First-principles data

- Zn2Cd2KAs3 in R-3m, No. 166: DFT-PBEsol calculated bandgap 0.00 eV
- alpha-niobium(IV) oxide, external pressure of 6 GPa: DFT-r2SCAN calculated bandgap 0.71 eV [expt.: NbO2 (I41/a) at ambient pressure: band gap 0.88 eV]
- potassium metaniobate (KNbO3) in Pm-3m, No. 221: HSE12 calculated bandgap 3.23 eV
- NaAgTa2N4 in P1: DFT-r2SCAN calculated bandgap 1.93 eV
- WFe3Si2 in P4/mmm, at 6 GPa: r²SCAN+rVV10 calculated bandgap 0.00 eV
- In4Rh2IrBa in R-3m, No. 166, (11-20) biaxial strain, ε = +4.5%: v2-sregTM calculated bandgap 0.00 eV
- AlRu2Lu3 in P4/mmm, No. 123, (001) biaxial strain, ε = -3.6%: PBEsol+DMFT calculated bandgap 0.00 eV
- In3Ga4N7 in R3m, No. 160: r²SCAN+SOC calculated bandgap 0.55 eV
- B4N3Sb in Amm2, No. 38, at the lattice parameters of B4N3As: GFN1-xTB (tight binding) calculated bandgap 0.00 eV
- Al5GaAs6 in Pmm2, No. 25: DFT-HSE06 calculated bandgap 2.09 eV
- Si2HfVN4 in R3m, No. 160: DFT-r2SCAN calculated bandgap 0.00 eV
- Co5Pb in Cmmm: DFT-PBEsol calculated bandgap 0.00 eV